r2SCAN + Boltzmann transport with a constant mean free path run on orthorhombic zirconium nickel silicide (Zr2Ni3Si4) [Cmce], r2SCAN structure, axes a < c < b (remark: not checked against measurements) finished: transverse orbital magnetoresistance Δρ/ρ at Bλ = 100 T nm (averaged over three axes) = 2.0 %, transverse orbital magnetoresistance Δρ/ρ at Bλ = 1000 T nm (averaged over three axes) = 51 %, orbital contribution to the longitudinal magnetoresistance at Bλ = 100 T nm, averaged over x, y and z = 0.78 %, orbital contribution to the longitudinal magnetoresistance at Bλ = 1000 T nm, averaged over x, y and z = 18 %
HSE06 + Boltzmann transport with a constant mean free path run on tetragonal platinum silver silicide (Pt5AgSi) [P4/mmm], r2SCAN structure (remark: not checked against measurements) finished: transverse orbital magnetoresistance Δρ/ρ at Bλ = 100 T nm (averaged over three axes) = 2.7 %, transverse orbital magnetoresistance Δρ/ρ at Bλ = 1000 T nm (averaged over three axes) = 55 %, orbital contribution to the longitudinal magnetoresistance at Bλ = 100 T nm, averaged over x, y and z = 1.3 %, orbital contribution to the longitudinal magnetoresistance at Bλ = 1000 T nm, averaged over x, y and z = 21 %